Simulation summary

At the PET-MAD-S 1.6 (machine-learned potential) level, Sr4AsP3F4 in Cm shows a K_0 of 58 GPa.

According to HSE, the (100) surface of MgCdZnTe3 in Imm2 (8.9 Å film) has a theoretical energy band gap of 2.57 eV.

At the optB88-vdW level, iridium-site indium in D019 MoIr₃ (1-in-18 replacement) (remark: doubtful: it includes the strain energy of another functional's geometry) shows a ΔE_sub of 1.83 eV.

According to PET-OMat-S (machine-learned potential), a neutral zirconium-on-hafnium antisite (next to 1 C and 5 N) in HfZrCN in No. 99 (48-atom cell, chemical potentials of the pure elements) has a ΔE_f of 0.01 eV.

At the HSE06+D3(BJ) level, iodine-site tellurium (next to 1 Ca and 2 Cd) in CaCdI₄ in No. 12 (1-in-24 replacement) shows a theoretical largest E_g near the Fermi energy of 1.660 eV, a theoretical HOMO-LUMO gap of 1.234 eV, a total magnetization of the cell of 1 μ_B and a largest atomic spin magnetic moment of 0.539 μ_B.

At the HSE level, InGa₄AlSb₆ in No. 6 shows a theoretical largest E_g near the Fermi energy of 0.734 eV and a theoretical HOMO-LUMO gap of 0.734 eV.

At the GGA-PBEsol level, V substituting for Sn in Ca2SnO4 in Pbam (1 in 4) shows a total magnetization of the cell of 1 μ_B and a largest atomic spin magnetic moment of 0.794 μ_B.

At the r²SCAN level, the (112̄0) facet of Ru₃RhCo₃ in No. 160 (5.2-Å-thick slab) shows a magnetization M of 1.17 μ_B/atom.

At the r2SCAN+D3(BJ) level, MgYCuP₂ in No. 156 shows a hole conductivity effective mass (directional harmonic mean) of 0.285 m_0.

At the GGA-PBEsol level, CsAlTe₂ in No. 15 shows a K_0 of 12 GPa.

According to r²SCAN, the (100) facet of stannite CuZn₂InS₄ (5.4-Å-thick slab) has a theoretical energy band gap of 0.00 eV.

At the r²SCAN level, a neutral rhodium-on-magnesium antisite in MgTiIrRh in No. 216 (32-atom cell, chemical potentials of the pure elements) shows a ΔE_f of 2.26 eV.